Computed values

According to LDA, Mn2Fe3 (100) [C2/m] (thickness t = 10.4 Å) (remark: doubtful) has a density of states within about 0.2 eV of the Fermi level of 1.635 states/eV per atom.

According to PBEsol, ordered Ga0.5Al0.5 [C2/m] has a density of states within about 0.2 eV of the Fermi level of 0.387 states/eV per atom and a mean Fermi velocity of 12.93 10⁵ m/s.

According to r2SCAN, NiAl5 (001) [P2/m] (thickness t = 13.1 Å) (remark: doubtful: the cells may differ in a second way, such as a distortion that only some of them made, so their differences needn't come from the stated change) has a density of states within about 0.2 eV of the Fermi level of 0.442 states/eV per atom.

According to PBEsol, D019 Ni3Sn (0001) (thickness t = 8.5 Å) (remark: doubtful) has a density of states within about 0.2 eV of the Fermi level of 0.972 states/eV per atom.

According to PBE, CrSi2-type NbGe2 (0001) (thickness t = 11.4 Å) has a density of states within about 0.2 eV of the Fermi level of 0.776 states/eV per atom.

According to optB86b-vdW, ordered PdGe0.5Si0.5 (010) [Pmc2_1] (thickness t = 18.8 Å) has a density of states within about 0.2 eV of the Fermi level of 0.398 states/eV per atom.

At the PBE level, a (100) film of IrRh5 (about 13 Å thick ({111} on the underlying cubic axes), with Co for the outermost Rh) shows a density of states within about 0.2 eV of the Fermi level of 1.362 states/eV per atom, a spin polarisation near the Fermi level of -15.06 % and a largest spin moment on one atom of 1.972 μB.

According to PBE+D3(BJ), TaTiS2Se2 [C2/m] has a density of states within about 0.2 eV of the Fermi level of 0.417 states/eV per atom.

According to r2SCAN, HfTa2Si6 (001) [C222] (thickness t = 13.3 Å) has a density of states within about 0.2 eV of the Fermi level of 0.449 states/eV per atom.

At the PBE level, CaCdZn [Ima2] shows a density of states within about 0.2 eV of the Fermi level of 0.570 states/eV per atom.

At the LDA level, Re2B (101) [I4/mcm] (thickness t = 3.5 Å) shows a density of states within about 0.2 eV of the Fermi level of 1.053 states/eV per atom.

According to RPBE, rocksalt HfN (001) (thickness t = 20.4 Å) has a density of states within about 0.2 eV of the Fermi level of 0.329 states/eV per atom.

At the PBEsol level, B31 NiSi (100) (thickness t = 10.3 Å) shows a density of states within about 0.2 eV of the Fermi level of 0.414 states/eV per atom.

According to rev-vdW-DF2, the (100) surface of WMo5 [C2/m] (7.7 Å film) has a density of states within about 0.2 eV of the Fermi level of 0.996 states/eV per atom.

According to PBEsol, Au2Ag (0001) [P-3m1] (thickness t = 21.1 Å) has a density of states within about 0.2 eV of the Fermi level of 0.285 states/eV per atom.

At the WC level, MnCo (11-20) [P-6m2] (thickness t = 8.5 Å) (remark: doubtful) shows a density of states within about 0.2 eV of the Fermi level of 1.908 states/eV per atom.

According to PBEsol, Ta2NbC3 (10-10) [P-3m1] (thickness t = 5.4 Å) has a density of states within about 0.2 eV of the Fermi level of 0.367 states/eV per atom.

According to r2SCAN, In2NAs [P3m1] has a density of states within about 0.2 eV of the Fermi level of 0.152 states/eV per atom and a mean Fermi velocity of 3.624 10⁵ m/s.

According to PBEsol, the (110) surface of Ta2NbRu3 [P4/mmm] (8.6 Å film) has a density of states within about 0.2 eV of the Fermi level of 0.620 states/eV per atom.

At the PBEsol level, a (11-20) film of WTiC2 (about 8 Å thick ({110} on the underlying cubic axes), with Nb for the outermost Ti) shows a density of states within about 0.2 eV of the Fermi level of 0.560 states/eV per atom.

According to PBEsol, ZrCuSiAs (100) [P4/nmm] (thickness t = 3.6 Å) has a density of states within about 0.2 eV of the Fermi level of 0.642 states/eV per atom.

According to PBE, MnSb [P6_3/mmc] has a density of states within about 0.2 eV of the Fermi level of 0.620 states/eV per atom, a mean Fermi velocity of 3.681 10⁵ m/s, a spin polarisation near the Fermi level of -18.08 % and a largest spin moment on one atom of 2.999 μB. Experimentally, it has an ordered moment of 3.3 μB (NiAs type, powder, for Mn, 293 K, magnetic form factor extrapolated to zero scattering vector, neutron diffraction).

According to PBEsol, rocksalt NbC (001) [Fm-3m] (thickness t = 4.5 Å) has a density of states within about 0.2 eV of the Fermi level of 0.334 states/eV per atom.

According to PBE, MoAs2 (100) [I4/mmm] (thickness t = 8.4 Å) has a density of states within about 0.2 eV of the Fermi level of 0.778 states/eV per atom.

At the vdW-DF2 level, a film, in (111) orientation, of Mo (approximately 8 Å thick, with W on the outermost Mo sites) shows a density of states within about 0.2 eV of the Fermi level of 0.685 states/eV per atom.

According to r2SCAN, Ru3Pt (100) [Imm2] (thickness t = 8.1 Å) has a density of states within about 0.2 eV of the Fermi level of 1.377 states/eV per atom.

According to PBE, hcp Fe (0001) (thickness t = 3.8 Å) (remark: doubtful) has a density of states within about 0.2 eV of the Fermi level of 2.041 states/eV per atom.

According to LDA, the (110) surface of LiIrGa2 [Fm-3m] (10.6 Å film) has a density of states within about 0.2 eV of the Fermi level of 0.407 states/eV per atom.

At the PBE level, CoNiSi4 (100) [C2/m] (thickness t = 18.6 Å) shows a density of states within about 0.2 eV of the Fermi level of 0.208 states/eV per atom.

According to PBEsol, AuNiSn [I4/mmm] has a density of states within about 0.2 eV of the Fermi level of 0.658 states/eV per atom.

According to PBEsol, PtNi3Al4 (110) [P4/mmm] (thickness t = 4.1 Å) has a density of states within about 0.2 eV of the Fermi level of 0.672 states/eV per atom.

According to PBEsol, TaMo (100) [Cmmm] (thickness t = 9.6 Å) has a density of states within about 0.2 eV of the Fermi level of 1.236 states/eV per atom.